DFT results

TPSS gives Ge$_2$Bi$_2$S$_5$ [P$\bar{3}$m1, No. 164] a CBM effective mass of 0.22 m0.
mBEEF gives a neutral vacant cadmium site (VCd) (site 3 of 3) in MgCd$_3$Hg$_4$Te$_8$ [Pm, No. 6] (32-atom cell, from the pure elements) (remark: doubtful: it includes the strain energy of another functional's geometry) a formation enthalpy of 2.68 eV.
SevenNet-l3i5 (machine-learned potential) predicts that HfCoSi$_3$ [Cmmm, No. 65] has a heat of formation of -0.59 eV/atom.
r2SCAN meta-GGA predicts that a manganese dopant on a nickel site (MnNi) in TaNbNi [Fmmm, No. 69] (1 in 12) has an a-axis length of 4.881 Å, a lattice constant b of 8.655 Å, a unit cell dimension c of 8.827 Å, a mean distance between the dopant and its 10 nearest neighbours of 2.584 Å and a change in cell volume per atom of 0.106 %.
r²SCANh predicts that Si$_2$S [P2$_1$/m, No. 11] has a theoretical E$_g$ of 0.70 eV.
DFT (PBEsol) gives an iron dopant on a cobalt site (FeCo) (site 2 of 4) in TaNbW$_2$Co$_8$ [P3m1, No. 156] (1 in 24) a DOS within ~0.4 eV of E$_F$ of 1.440 states/eV per atom, a spin polarization near the Fermi level of -0.67 %, a total spin magnetic moment of the cell of 2.52 Bohr magnetons and a maximum spin magnetic moment on a single atom of 1.192 Bohr magnetons.
HSE06 hybrid DFT predicts that Cs$_3$RbCa$_2$H$_8$ [Amm2, No. 38] has a hole conductivity effective mass (directional harmonic mean) of 1.196 m0 and a ΔE$_{mix}$ vs. I4/mmm Cs$_2$CaH$_4$ and I4/mmm Rb$_2$CaH$_4$ of 2.336 meV/atom.
PET-OMat-S (machine-learned potential) predicts that MnAu$_2$Ga [Fm$\bar{3}$m, No. 225] has a heat of formation of -0.13 eV/atom.